Calculated properties

1. ZnNH [P4/nmm, no. 129]: rev-vdW-DF2 net magnetic moment 0.00 μB/atom
2. Ti2W5Tc [P4/mmm, no. 123]: DFT (r2SCAN) volume 15.6 Å³/atom
3. NaAuTe [Cmme, no. 67]: r²SCAN+rVV10 formation energy -0.54 eV/atom
4. CuBeF4 [P21/c, no. 14]: PBEsol+U electronic permittivity 2.25, lowest optical vibration 49 cm⁻¹, highest vibration at Γ, with the longitudinal shift 902 cm⁻¹, total width of the hyperbolic ranges 287 cm⁻¹, lowest polar vibration 70 cm⁻¹
5. Rb3(CO3)F [R-3c, no. 167]: DFT (r2SCAN) static dielectric constant 6.8
6. Cs2Au2Cl5 [P-1]: rev-vdW-DF2 formation energy -1.17 eV/atom
7. ZnO: a fit to the RPA's screening (on r²SCAN's bands) inverse range of the screening 1.38 Å⁻¹
8. ordered Ba0.5Sr0.5O [R-3m, no. 166]: DFT (r2SCAN) electronic permittivity by r2SCAN 3.75
9. MgPdAl2 [Fm-3m, no. 225]: DFT (r2SCAN) net magnetic moment 0.00 μB/atom
10. TiTeSe [P3m1]: DFT (r2SCAN) energy above competing phases -8 meV/atom, states at Fermi level 0.34 per eV per atom
11. LaMg2I7 [Cmcm, no. 63]: a calculation of effective masses (r²SCAN on HSE06+D3's structure, without spin-orbit coupling) mean hole mass 1.08 mₑ, density-of-states mass of the electrons 1.78 mₑ, electron mass in the lightest direction 0.66 mₑ, electrons' distance to the next band at their edge 0.01 eV, density-of-states mass of the holes 1.87 mₑ, hole mass in the lightest direction 0.47 mₑ
12. RbHgScSe3 [Cmcm]: r²SCAN+rVV10 volume 27.5 Å³/atom